Simulation summary

According to SevenNet-0 (machine-learned potential), a P<sub>O</sub> center (site 1 of 2) in HfZrGe<sub>2</sub>O<sub>8</sub> (I-4, No. 82) (sublattice concentration 1/16) has a substitution energy E<sub>sub</sub> of 6.49 eV.
At the vdW-DF level, an Au<sub>Rh</sub> center in RhPt<sub>2</sub> (P-3m1, No. 164) (biaxially strained by +1.5% in the (0001) plane ({111} in cubic notation), substituted fraction 1/9) (remark: doubtful: it includes the strain energy of another functional's geometry) shows a substitution energy E<sub>sub</sub> of 0.54 eV.